With r2SCAN, we obtain for titanium-site zirconium in tetragonal TiV5W2 in I4/mmm, #139 (1 in 4) a ΔE_sub of 0.8 eV.